{"formula": "Ca3SiO5", "sg": "P63mc", "case": "Cl_{O} (site 3 of 3), substitution level 1/20", "xc": "DFT (PBEsol)", "substitution energy E_sub [eV]": 5.0}